{"formula": "Ca2 La4 O2 Sb3", "sg": "I4/mmm", "xc": "r2SCAN+rVV10", "magnitude of the La quadrupole coupling constant [MHz]": 51.0, "position of the highest-frequency peak in the lanthanum NQR spectrum [MHz]": 10.5, "electric field gradient (EFG) V_zz at oxygen nuclei [×10²¹ V/m²]": 0.21, "EFG asymmetry parameter η at the O site": 0.00, "magnitude of the O quadrupole coupling constant [MHz]": 0.132, "position of the highest-frequency peak in the oxygen NQR spectrum [MHz]": 0.040}
{"formula": "PbO₂ (lead dioxide)", "sg": "P2₁/m", "xc": "r2SCAN+rVV10 shifted to the HSE06 gap", "n at 589 nm along the indicatrix axis 30° from the crystallographic c axis": 2.25, "refractive index n_b at 589 nm": 2.35, "refractive index at 589 nm for light polarized at 52° to a": 2.38, "experimental value": "PbO2 (plattnerite, P42/mnm): refractive index = 2.3 (in the basal plane)"}